First-principles data

| compound | case | functional | remark | solution energy with chemical potentials set by bixbyite-type Gd2O3 and m-ZrO2 [eV per Gd] | absolute change in vacuum-level offset upon doping [eV] |
|---|---|---|---|---|---|
| a free-standing (111) film of 6 cation layers cut from monoclinic (P21/c) ZrO2 | bare, doped with 2 Gd for Zr and 1 O vacancy per 49 Å² cell, dopants in the middle layers | LDA on r2SCAN+rVV10 geometries | not checked against measurements | 0.622 | 0.23 |